Computed values

otherwise H-covered Si(110), reaction SiH2Cl2(g) → SiHCl2* + H* (dissociative adsorption) at two top atoms that surface each other across a trough (bare Si and bare Si), 1.25 nm² cell
functional: r2SCAN+rVV10
zero-point correction to Ea from the adsorbed state: -0.05 eV
zero-point vibrational contribution to the energy of the activated complex, relative to the separated reactants: -0.04 eV
ZPE(adsorbed state before reaction) − ZPE(separated reactants): 0.00 eV
ΔZPE of reaction (separated reactants → product): 0.03 eV